1. ZnIn4 in I4/m: r²SCAN unscreened Drude plasma frequency ħω_p 10.42 eV, smallest principal Drude plasma energy ħω_p 10.14 eV, lowest plasmon energy 11.14 eV, negative of the ratio of the real to the imaginary part of the permittivity at 633 nm 3.1, α_s (opaque sample) 9 %, VLT (10 nm film) 14 %
2. orthorhombic Nb5Si in #65: r²SCAN unscreened Drude plasma frequency ħω_p 3.72 eV, smallest principal Drude plasma energy ħω_p 3.40 eV, lowest plasmon energy 20.87 eV, negative of the ratio of the real to the imaginary part of the permittivity at 633 nm 0.25, α_s (opaque sample) 36 %, VLT (10 nm film) 18 %